Computed values

titanium nitride [Fm-3m], shear plane (111), shear direction [-1-12], remaining stresses zero
functional: DFT-r2SCAN
remark: past the first instability in r2SCAN
smallest titanium–nitrogen separation at maximum stress between atoms that were neighbours at zero strain: 2.05 angstrom
maximum Ti–N bond length at peak stress (bonds as defined in the unstrained crystal): 2.39 angstrom

gaseous Ti(NMe2)4(C2H4)
functional: PBE0-D3(BJ)
minimum Ti-N distance from the central atom to a ligand: 1.892 angstrom
d_max(Ti-N), center to ligand: 1.915 angstrom
minimum Ti-C distance from the central atom to a ligand: 4.211 angstrom
d_max(Ti-C), center to ligand: 4.477 angstrom
q(Ti) of the central atom, IAO: 1.32 e
Bader charge of the central Ti atom: 2.12 e

gaseous Ti(NMe2)2(OH)2⁺, doublet, cation of: bis(dimethylamido)dihydroxotitanium
functional: ωB97X-D3(BJ)
shortest center-to-ligand Ti-N distance: 1.870 angstrom
maximum Ti–N distance (central atom to ligand): 2.007 angstrom
r(Ti-O) (center to ligand): 1.770 angstrom
∠N–Ti–N: 93 °
N-Ti-O bond angle (min.): 107 °
∠(N–Ti–O)_max: 111 °

gaseous Ti(NMe2)4(NMe3)
functional: PBE0-D3(BJ)
minimum Ti-N distance from the central atom to a ligand: 1.890 angstrom
d_max(Ti-N), center to ligand: 4.472 angstrom
q(Ti) of the central atom, IAO: 1.32 e
Bader charge of the central Ti atom: 2.12 e

gaseous Ti(NMe2)2(OH)⁺, singlet, cation of: bis(dimethylamido)(hydroxo)titanium
functional: ωB97X-D3(BJ)
shortest center-to-ligand Ti-N distance: 1.813 angstrom
maximum Ti–N distance (central atom to ligand): 1.833 angstrom
Ti–O interatomic distance: 1.766 angstrom
∠N–Ti–N: 117 °
N-Ti-O bond angle (min.): 112 °
∠(N–Ti–O)_max: 120 °

gaseous [Ti(NEtMe)4]2
functional: PBE0-D3(BJ)
minimum Ti-N distance from the central atom to a ligand: 1.903 angstrom
d_max(Ti-N), center to ligand: 1.915 angstrom
q(Ti) of the central atom, IAO: 1.32 e
Bader charge of the central Ti atom: 2.12 e
spacing between the two central atoms: 5.843 angstrom

gaseous Ti(NHMe)4⁺, doublet, cation of: tetrakis(methylamido)titanium
functional: ωB97X-D3(BJ)
shortest center-to-ligand Ti-N distance: 1.848 angstrom
maximum Ti–N distance (central atom to ligand): 2.106 angstrom
smallest N–Ti–N bond angle: 100 °
largest N–Ti–N bond angle: 116 °

gaseous Ti(NMe2)4(thf), thf: tetrahydrofuran
functional: PBE0-D3(BJ)
minimum Ti-N distance from the central atom to a ligand: 1.887 angstrom
d_max(Ti-N), center to ligand: 1.917 angstrom
interatomic distance between the central titanium atom and the oxygen atom of the ligand: 4.665 angstrom
q(Ti) of the central atom, IAO: 1.32 e
Bader charge of the central Ti atom: 2.12 e